compound & space group & case & functional & remark & result \\
\hline
vanadium nitride & P-6m2, no. 187 & W substituting for vanadium (W_V) & DFT (r2SCAN) & - & partial charge on tungsten from Bader analysis 1.68 e; W site moment, m(W) 0.0 μB; trace of the relaxation volume tensor 3.6 Å^3; minimum W-N distance 2.08 Å; minimum W-V distance 2.67 Å \\
*CH₃NHCHCH₂ → *CH₃NHCCH₂ + *H over Rh(111) & - & - & r2SCAN+rVV10//rev-vdW-DF2 & the same calculation in rev-vdW-DF2 missed its lab check; the slab's lower magnetic state isn't used & activation energy from the adsorbed reactant 0.55 eV; transition-state energy referenced to the vapour-phase reactant -1.76 eV \\
amorphous GaZnO_x (Ga/Zn = 1/5) & - & O atom (bonded to 1 Ga and 2 Zn; 3.10 Å from the defect) at an O vacancy holding one H (charge +1; as H on metal; the missing O was bonded to 1 Ga and 2 Zn; nearest metals Ga at 1.9 Å, Zn at 2.0 Å, Zn at 2.6 Å, Zn at 2.8 Å and Zn at 2.9 Å) & DFT (r2SCAN) & not checked against measurements; a learned potential made the glass; includes a lasting rearrangement of the glass; without the cell's charged background, about 0.2 eV higher per unit of positive charge; with the core hole its sign may differ & initial-state contribution to the O 1s binding energy shift from the average over O atoms in the defect-free film -0.26 eV; initial-state chemical shift of the O 1s XPS binding energy from the same atom's defect-free value 0.27 eV \\
amorphous oxide with a metal composition of In:Ga:Zn = 4:1:1 & - & In atom (bonded to 6 O; 2.97 Å from the defect) at interstitial H (charge -1; as H on metal; nearest metals In at 1.9 Å, In at 2.0 Å, Ga at 2.8 Å, In at 3.0 Å and In at 3.1 Å) & DFT (r2SCAN) & not checked against measurements; a learned potential made the glass; usually not the lowest form at this charge; without the cell's charged background, about 0.2 eV higher per unit of positive charge; with the core hole its sign may differ & initial-state contribution to the In 1s binding energy shift from the average over In atoms in the defect-free film 0.30 eV; initial-state chemical shift of the In 1s XPS binding energy from the same atom's defect-free value -0.06 eV \\
atomic Cl adsorbed on Al/Ni-terminated NiAl(110) precovered with 8.5 Cl per nm² & - & 0.94 nm² cell & optB88-vdW//rev-vdW-DF2 & the same calculation in rev-vdW-DF2 missed its lab check on clean surfaces & E_ads (negative if bound) -2.47 eV; change in adsorbate binding energy from the clean surface (positive = weakened, negative = strengthened) 0.82 eV \\
Cl in place of O in the a-SiO₂ stack between TaN(001) electrodes, with an added 4.0 O/nm² & - & 2.5 Å from the electrode's outer plane at interface 1, at a site bonded to 1 Si + 1 Ta, 8.0×10¹³ per cm² & DFT (r2SCAN) & one site in one model; only its sign was checked against measurements & ΔSBH for electrons (positive = increase in effective work function) -0.41 eV \\
amorphous InGaZnO4 (cooled at 270 K/ps) & - & O atom (bonded to 1 In and 2 Ga; 3.95 Å from the defect) at an O vacancy (charge 0; the missing O was bonded to 1 In and 2 Zn; nearest metals Zn at 1.7 Å, Zn at 1.7 Å, In at 2.5 Å, Ga at 3.6 Å and Zn at 3.6 Å) & LAK on r2SCAN geometries & such values missed their lab check; a learned potential made the glass & ¹⁷O NMR quadrupolar coupling parameter C_Q 3.57 MHz \\
single gas-phase pair of neutral Cr and Sb atoms & - & lowest electronic state found & scalar-relativistic r2SCAN & - & highest occupied molecular orbital (HOMO) energy at r = 0.7 Å -4.20 eV; highest occupied molecular orbital (HOMO) energy at r = 0.8 Å -3.65 eV; highest occupied molecular orbital (HOMO) energy at r = 0.9 Å -5.24 eV; highest occupied molecular orbital (HOMO) energy at r = 1 Å -4.60 eV; highest occupied molecular orbital (HOMO) energy at r = 1.1 Å -4.20 eV; highest occupied molecular orbital (HOMO) energy at r = 1.2 Å -4.89 eV \\
wurtzite-phase AlN in which 2.08% vacancies on the cation sublattice are compensated by 2.08% vacancies on the nitrogen sublattice & - & stress-free, Al47N47 cell, single domain & DFT (r2SCAN) & - & stiffness matrix element C11 371 GPa; stiffness matrix element C12 132 GPa; stiffness matrix element C13 100 GPa; stiffness matrix element C33 342 GPa; stiffness matrix element C44 113 GPa \\
S substituting for one Mo atom at a depth of 2.4 Å in Si-terminated Mo₃Si(110) & - & - & r2SCAN+rVV10 on rescaled rev-vdW-DF2 geometries & the same calculation in rev-vdW-DF2 missed its lab check on pure metals & E_sub (S from H₂S(g) − H₂(g), Mo to Mo(s)) 2.17 eV; solute segregation energy (zero at the corresponding site 4.1 Å deep, negative where this site is more stable) 0.22 eV \\
dimerized Si(100)-(2×1) with one terminal Si-Cl bond per dimer atom & - & etch step (*Si)2(*SiCl)SiCl + H2O(g) + H2O(g) → (*Si)2(*SiCl)Si(OH) + HCl(g) + H2O(g) (H2O replacing Cl, with a second H2O as the proton's relay), 1.18 nm² cell & r2SCAN+rVV10 & - & zero-point energy correction to the barrier relative to the adsorbed reactant -0.08 eV; ΔE_ZPE of the transition state vs. separated reactants 0.08 eV; zero-point correction ΔE_ZPE to the adsorption energy of the co-adsorbed reactant pair 0.16 eV; zero-point energy correction to the reaction energy from separated reactants to separated products -0.06 eV \\
SiH₃I* → SiH₂I* + H* on the Si-terminated NbSi₂(10-12) surface & - & - & harmonic transition-state theory on optB88-vdW//rev-vdW-DF2 & the same calculation in rev-vdW-DF2 missed its lab check on barriers; a bond is so stretched that an adsorbate may be little more than its pieces; it probably has a faster way to split; the saddle is mainly another motion than the bond's breaking & lg(k_rev/s⁻¹) at 300 °C, site-normalised, unit coverages 2.4 \\
lanthanum-doped tetragonal ZrO₂ (space group P42/nmc) with La on 6.25% of its cation sites and compensating vacancies on 1.56% of its O sites & - & clamped to the polar phase's (111) plane at -1% biaxial strain, in its own lowest orientation, one quasi-random Zr30La2O63 cell & r2SCAN+rVV10 & - & theoretical density 6.103 g/cm3; ω_eff of the polar phonons 146 cm-1 \\
the gas-phase protolysis Mo(CH2CHCH2)Cp(CO)2 + CH3OH → Mo(CH2CHCH2)(CH3O)(CO)2 + CpH & - & - & transition-state theory with Eckart tunneling on PBE0-D3(BJ)//ωB97X-D3(BJ) & the same calculation in ωB97M-V missed its lab check on rates; part of the path wasn't followed, so the barrier may be higher & log10 of the high-pressure-limit rate constant (cm³ molecule⁻¹ s⁻¹) at 100 °C -34.4; log10 of the high-pressure-limit rate constant (cm³ molecule⁻¹ s⁻¹) at 200 °C -30.2; log10 of the high-pressure-limit rate constant (cm³ molecule⁻¹ s⁻¹) at 300 °C -27.4; log10 of the high-pressure-limit rate constant (cm³ molecule⁻¹ s⁻¹) at 400 °C -25.4 \\
V_O in TaN(001)/a-HfO₂/TaN(001) with 4.8 additional O/nm² & - & 6.1 Å from the electrode's outer plane at interface 2, in the amorphous HfO2, at a site bonded to 3 Hf, 8.0×10¹³ per cm² & DFT (r2SCAN) & one site in one model; includes a wider rearrangement of the stack; a lone defect's would differ; not checked against measurements & E_form (EF = electrode Fermi level, μ referenced to molecular O₂) 5.32 eV; scavenging energy for moving this site's O into an existing N vacancy in the electrode (negative = favourable) 3.41 eV; reaction energy for moving this site's oxygen atom to the nearer interface (negative = exothermic) 2.46 eV \\
reactant complex of the gas-phase oxidative addition Ru(CH3)Cp(CO) + Si2H6 → Ru(SiH3)2(CH3)Cp(CO) & - & singlet & ωB97X-D3(BJ) & - & bond length d_Si–Si of the cleaving bond 2.33 Å; Mayer bond order of the breaking Si–Si bond 0.93; Ru–Si distance for the shorter bond formed in the reaction 2.37 Å; MBO of the shorter Ru–Si bond formed by the reaction 0.77; r(Ru–Si) for the longer of the bonds formed in the reaction 3.77 Å; Mayer BO of the longer Ru-Si bond created by the reaction 0.03 \\
surface step MoF* + H* → Mo* + HF* on the Mo(110) surface & - & - & optB88-vdW//rev-vdW-DF2 & the same calculation in rev-vdW-DF2 missed its lab check; the saddle is only one stage's, and another may be higher; DFT didn't follow the whole path & energy barrier measured from the isolated adsorbed reactants 1.87 eV \\
alpha-quartz silica & - & Cu interstitial (Cuᵢ), in its lowest form at each charge & DD-r2SCAN & a doubtful state; not checked against measurements & lowest principal value of the force dipole tensor at defect charge q = -1, Fermi level at the top of the valence band (positive when it dilates the crystal) -0.8 eV; middle eigenvalue of the elastic dipole tensor, charge state -1, EF at the valence band maximum (positive for lattice expansion) 11.7 eV; maximum eigenvalue of the elastic dipole tensor Pij for q = -1 and EF = E_VBM (positive = expansive) 13.1 eV \\
gas-phase Ru(CO)₄(N₂) fragmentation yielding Ru(CO)₄ and N₂ & - & - & PBE0-D3(BJ)//ωB97X-D3(BJ) & not checked against measurements & dissociation energy at 0 K 0.36 eV \\
bixbyite scandia & - & As substituting for Sc (As_Sc), on the 8a site with 6 O neighbours at a mean 2.12 Å & r2SCAN with HSE06 band edges & a further charge may be stable & maximum stable charge state 2 e; q_min (lowest stable charge state) 0.00 e \\
rhombohedral molybdenum disulphide & - & Co substituting for Mo (Co_Mo), with the pure elements as reservoirs & r2SCAN+rVV10 with HSE06 band edges & not checked against measurements & formation energy with the Fermi level at midgap 4.16 eV; q minimizing the formation energy E_f(q) at EF = Eg/2 above the VBM -1 e \\
Ga-substituted Al₀.₇₅Sc₀.₂₅N in the layered hexagonal phase, kept flat, with Ga at 16.7% cation-site occupancy & - & clamped to the wurtzite phase's (0001) plane at +1% biaxial strain, one quasi-random Al28Sc12Ga8N48 cell & DFT (r2SCAN) & not checked against measurements & total energy difference with respect to the wurtzite-phase film 274.5 meV per formula unit \\
TiO₂ (anatase, 8 f.u. cell, 1 Si in place of Ti) & - & (101) film at 0% biaxial strain, space group P-42m, the ideal anatase cell's axes & r2SCAN+rVV10 & not checked against measurements & a-axis length 3.731 Å; cell length b 3.731 Å; lattice parameter c 9.452 Å; cell volume per formula unit 32.90 Å^3 \\
F_O defect in a-In-Ga-Zn-O with a cation ratio of In:Ga:Zn = 3:1:1 & - & at an O site originally bonded to In at 2.10 Å, In at 2.18 Å, In at 2.23 Å, In at 2.40 Å, Fermi level at the conduction band minimum, against ½F2 and ½O2 & DFT (r2SCAN) & a learned potential made the glass; not checked against measurements; one site in one model; in a larger cell the conduction band may take its electrons & E_f (q = -1) 1.68 eV \\